Calculated properties

HSEsol predicts that InSeI in P3m1 (on the lattice of InSeBr) has a calculated smallest direct gap of 2.490 eV and a m$_{h}$* (harmonic average over directions) of 0.620 m0.